Computed values

hydrogenated amorphous silicon nitride (SiN:H) with 20% H (modelled as Si44N62H26), reaction Si-H + NH3 → Si-NH2 + H2 of one molecule with one Si-H bond, at one 1.48 Å bond picked as typical, with the attacked Si bonded to H at 1.48, N at 1.71, N at 1.75 and N at 1.75 Å, and the leaving H to 1 Si, with the molecule beside it, before it reacts
functional: r2SCAN+rVV10
remark: the glass is a bond-switching model
distance of the departing hydrogen atom from the attacked silicon atom: 1.48 Å
Si–N_mol distance at the attacked Si: 3.52 Å
internuclear distance r from the transferred H to the N of the attacking molecule: 1.02 Å
H–H distance between the leaving and transferred atoms: 2.70 Å